Computed values

Ga4SeS2Te3 (space group Cm) by PBE+D3 (remark: doubtful: it includes the strain energy of another functional's geometry) -> energy of formation -0.33 eV per atom